DFT results

Pt(MeCp)Me3 adsorbed on TiN(111), with a full layer of O in the places of the next N, coverage 1.08 × 10¹⁴ cm⁻², molecular state | rev-vdW-DF2 (remark: an idealized termination; a bond of the surface opens) | shortest bond from adsorbate Pt to surface Ti 2.79 Å